r²SCAN+rVV10 run on TmTbK2S4 (P2/m) (remark: 4f levels left out) finished: computed band gap = 2.62 eV
r2SCAN run on InAuSc2 (Fm-3m) finished: colour CIELAB (L*) = 71, colour CIELAB (a*) = -3, colour CIELAB (b*) = 2, colour CIELAB (C*) = 3
r2SCAN run on CuMoTiHf (F-43m) finished: plasma frequency = 4.55 eV, rms Fermi velocity = 4.25 ×10⁵ m/s, resistivity times mean free path = 10.2 ×10⁻¹⁶ Ω m²
r2SCAN run on SnCu4Sc (F-43m) finished: colour CIELAB (L*) = 87, colour CIELAB (a*) = 0.00, colour CIELAB (b*) = 7, colour CIELAB (C*) = 7
r2SCAN run on EuCo2Si2 (I4/mmm) finished: site moments (Eu) = 6.65 μB
r2SCAN run on Ga8Rh3La3 (C2/m) finished: electrons per atom (filled shells, La 5d) = 2.2, band centre from the Fermi level (filled shells, La 5d) = -2.74 eV, electrons per atom (filled shells, La 4f) = 0.2, band centre from the Fermi level (filled shells, La 4f) = -1.62 eV, electrons per atom (filled shells, Rh 4d) = 8.3, band centre from the Fermi level (filled shells, Rh 4d) = -2.40 eV
r2SCAN run on Cu3Ba4O6Se (Im-3m) finished: reflectance (450 nm) = 11 %, reflectance (550 nm) = 9 %, reflectance (633 nm) = 11 %, reflectance (650 nm) = 11 %
r²SCAN + spin-orbit coupling run on Mn3NiO8 (R-3m) finished: magnetic anisotropy constant = 0.62 MJ/m³, magnetic anisotropy energy = 0.16 meV per magnetic atom, magnetic anisotropy field = 1.8 T, magnetic hardness parameter = 1.04, bound on the energy product = 144 kJ/m³, spin magnetisation = 0.85 T
r2SCAN run on Ga6Ti10N (P-31m) finished: magnetisation = 0.16 T, spin polarisation at Fermi level = 2 %
r²SCAN+rVV10 run on AlGaPd2Ba2 (Ibam) finished: width of hyperbolic range = 0.00 eV, mean interband ε2 from 800 to 2500 nm = 28
r2SCAN run on Hg2Li2TeO6 (C2/m) finished: mean Bader charge (Li) = 0.91 e, mean Bader charge (Hg) = 0.99 e, mean Bader charge (Te) = 3.33 e, mean Bader charge (O) = -1.19 e
r2SCAN run on Zn3Ca3Si (C2/m) finished: nearest neighbours (Zn–Si) = 2.52 Å, nearest neighbours (Zn–Zn) = 2.57 Å, nearest neighbours (Ca–Zn) = 3.00 Å